compound, symmetry, case, functional, remark, result
a-Al2O3 on a-InGa3Zn2O8, -, Ga atom (bonded to 4 O at 1.85 to 1.93 Å; 2.3 Å from the defect's centre; 1.1 Å into the amorphous InGa3Zn2O8 from the interface) at an O vacancy with added 2 H (charge +4; 0.4 Å into the amorphous Al2O3 from the interface) in a stack, HSE06 ΔSCF, atoms' shifts narrowly missed their lab check; one small model of the interface; includes a wider rearrangement of the stack; an unsure alignment; the passivant doesn't stay bonded at the defect, defect-induced shift in the Ga 2p binding energy of the same atom 0.69 eV
monoclinic HfO2, P21/c, "(Mg(Hf) + Ti(Hf)) complex, charge 0, atom: Mg with 7 O at 2.03 to 2.40 Å, part of the defect", r2SCAN ΔSCF, "such values missed their lab check, which had only other elements; the frozen core may make Mg's shifts 10 to 20% too large", Mg 2p core-level binding energy shift relative to substitutional Mg on the Hf site in charge state -2 0.57 eV; Mg 2p initial-state CLS vs. Mg_Hf (q = -2) 0.57 eV; final-state component of the Mg 2p CLS (vs. Mg_Hf with q = -2) 0.00 eV
4H-CSi, -, "(As(Si) + C(i)) complex, 4H polytype, charge -1, C1 symmetry, local vibrational mode: the 2nd highest of 2", DFT-r2SCAN, -, harmonic frequency ω 1018 cm^-1; harmonic frequency with ¹³C substituted for ¹²C at the defect C atom 1000 cm^-1; harmonic wavenumber for ¹²C → ¹³C substitution at a site 1.45 Å from the C atom of the defect 1006 cm^-1
Al3Pd2, P-3m1, "freestanding 0.63-nm-thick (11-20)-oriented thin film, thickness of 3 atomic planes", DFT-r2SCAN, -, relaxed interlayer distance between layers 1 and 2 from the top 2.046 Å; relaxed interlayer distance between layers 2 and 3 from the top 2.046 Å
"indium gallium oxide (amorphous, 1 In per 5 Ga)", -, "108 O atoms, melt-quench model no. 6, without defects", r2SCAN with semicore states, such values missed their lab check; a learned potential made the glass, "mean absolute ¹⁷O NQCC (C_Q) over all O nuclei 5.25 MHz; mean abs(C_Q) of ¹⁷O (6 sites, O–metal CN = 2) 5.12 MHz; mean abs(C_Q) of ¹⁷O (94 sites, O–metal CN = 3) 5.41 MHz; mean abs(C_Q) of ¹⁷O (8 sites, O–metal CN = 4) 3.38 MHz"
hydrolytic cleavage of the hafnium–oxygen bond of the HfO2 model compound Hf(OH)3-OHf(OH)3 by H2O in an aqueous medium, -, "with 1 more explicit water, in pure H2O, by hydrolysis", r2SCAN-D4/SMD//B3LYP-D4, "this method missed its lab check; the change with temperature is unreliable; the metal has fewer neighbors than in many solids, so may react far more easily than its film; the metal may hold too few waters; ωB97M-V's barriers on metals are below measured ones; forms with a further bridge, which can be much lower, were left out", "log₁₀(k_TST/s⁻¹) per bond (pure H₂O, 80 °C) 6.6; log₁₀(k_TST/s⁻¹) per bond (pure H₂O, 160 °C) 7.8"
HfO4Zr, P21, "Rh(Hf) center, ordered phase of the alloy", DFT-r2SCAN, -, "nearest-neighbour distance dNN of Rh (neighbour: O), charge -2 2.07 Å; rhodium displacement from the lattice site in the -2 charge state 0.34 Å; nearest-neighbour distance dNN of Rh (neighbour: O), charge -3 2.00 Å; rhodium displacement from the lattice site in the -3 charge state 0.95 Å; nearest-neighbour distance dNN of Rh (neighbour: O), charge -5 2.05 Å; rhodium displacement from the lattice site in the -5 charge state 1.28 Å"
amorphous 1:3:6 indium-gallium-zinc oxide, -, "O atom (bonded to 4 Zn; 3.22 Å from the defect) at an O vacancy (charge +2; the missing O was bonded to 1 Ga and 2 Zn; nearest metals Zn at 2.3 Å, Zn at 2.4 Å, Zn at 2.9 Å, Ga at 3.0 Å and Ga at 3.1 Å)", DFT-r2SCAN, "not checked against measurements; a learned potential made the glass; includes a lasting rearrangement of the glass; without the cell's charged background, about 0.2 eV higher per unit of positive charge; with the core hole its sign may differ", initial-state oxygen 1s core-electron binding energy minus its mean value in the film without defects 0.21 eV; initial-state O 1s core-level binding energy shift relative to the same atom in the defect-free structure 0.23 eV
"gallium zinc oxide (amorphous, 1 Ga per 1 Zn)", -, "Zn atom (bonded to 4 O and 1 H; to 4 O without the defect; 2.11 Å from the defect) at interstitial H (charge -1; as H on metal; nearest metals Ga at 1.5 Å, Zn at 2.1 Å, Ga at 2.7 Å, Zn at 2.9 Å and Ga at 3.1 Å)", DFT-r2SCAN, such values missed their lab check; a learned potential made the glass; usually not the lowest form at this charge; includes a lasting rearrangement of the glass, C_Q(⁶⁷Zn) -23.8 MHz; asymmetry parameter η of the electric field gradient tensor 0.68
O-vacancy defect near the interface of an amorphous HfO2 film on amorphous SiO2, -, "5.6 Å into the amorphous HfO2 from interface 2, total charge +1, reaction: H in the O vacancy → the vacancy + H on a nearby anion", r2SCAN + transition-state theory with a kT/h prefactor, one path at one site in one model; not checked against measurements, log10(kf/s⁻¹) with zero-point energy correction at 125 °C -26.7; log10(kf/s⁻¹) with zero-point energy correction at 400 °C -10.3
F interstitial defect in amorphous In2O3, -, "at a site where it rests at charge -1 as a fluoride ion, with F bonded to In at 2.20 Å, In at 2.27 Å, In at 2.45 Å, In at 2.48 Å, Fermi level at the conduction band minimum, against ½F2", DFT-HSE06, a learned potential made the glass; not checked against measurements; one site in one model, charged-state formation energy (q = -1) -2.37 eV
single Al adatom at an A step (with a square microfacet) of Re(0001), -, -, transition-state theory on r2SCAN+rVV10, "this method missed its lab check on barriers; the prefactor is assumed, and may be tenfold off", step-edge exchange rate per path for adatom descent at 25 °C 45000 s⁻¹; step-edge exchange rate per path for adatom descent at 100 °C 1.7e+06 s⁻¹; step-edge exchange rate per path for adatom descent at 250 °C 1.1e+08 s⁻¹; step-edge exchange rate per path for adatom descent at 400 °C 1.1e+09 s⁻¹
clean a-InGaZnO4, -, "band of the symmetric Zn-O stretch of O bonded to Al and three Zn (mixed with the motion of the slab's own bonds; one mode per cell) at the reacting site before the step AlMe2* → AlMe* + Me* (earlier: AlMe3 monomer dissociates at its bond to Me), 1.2 nm² supercell", DFT-PBEsol, "not checked against measurements; one small patch, and a learned potential made the glass; less sure, as it couples to atoms that were held", "integrated IR absorption intensity per cell, polarised along the surface normal 9.3 km/mol"
cubic O3Y2, -, "(N(O) + H(i)) complex, charge -1, spin 1/2, about C1 symmetry, nucleus: Y with 5 O at 2.24 to 2.39 Å, 1 N at 2.43 Å and 1 H at 2.53 Å, with the most spin", DFT-HSE06, this charge is never the stable one, integrated spin magnetization in the atom's Voronoi volume 0.160 electrons; spin-up minus spin-down s occupation in the atom's PAW sphere 0.007 electrons; PAW-sphere p spin population of the atom 0.027 electrons; d contribution to the site's PAW-sphere spin magnetisation 0.071 electrons; f-projected spin magnetization within the atom's PAW sphere 0.004 electrons
the reaction Si2H6* + I* → SiH3SiH2* + HI* on Si-terminated NbSi2(10-12) precovered with 5.2 I per nm², -, 1.53 nm² cell, rev-vdW-DF2, "this method missed its lab check on clean surfaces' barriers; the layer rearranges into a higher form than its reference, and a lower one may exist; the barrier may be too high, as the path starts above the reactants' lowest state", reverse barrier referenced to the products adsorbed separately 2.74 eV
Cl interstitial in amorphous In-Ga-Zn-O (In:Ga:Zn = 2:1:2), -, mean of the values at the individual sites, DD-PBE0 + transition-state theory with r2SCAN prefactors, a learned potential made the glass; not checked against measurements; a lower hop is often missed; one hop doesn't show how mobile it is, "log₁₀ of the minimum-barrier Cl site-to-site hop rate (per s), charge -1, at 100 °C -5.1; log₁₀ of the minimum-barrier Cl site-to-site hop rate (per s), charge -1, at 250 °C 0.1; log₁₀ of the minimum-barrier Cl site-to-site hop rate (per s), charge -1, at 400 °C 3.0"